Calculated properties

compound & case & method & remark & quadrupole coupling C_Q of ¹⁷O [MHz] \\
\hline
amorphous indium-zinc oxide (1:1 In:Zn) & O atom (bonded to 3 In and 2 Zn; 2.92 Å from the defect) at interstitial H (charge -1; as a hydroxyl; nearest metals Zn at 2.3 Å, Zn at 2.5 Å, In at 2.8 Å, Zn at 3.3 Å and In at 3.3 Å) & HSE06 on r2SCAN geometries & such values missed their lab check; a learned potential made the glass; it may ionize in a larger cell; metals trap two of the electrons, and in HSE06 such forms are almost never as stable as charge +1 & 1.15 \\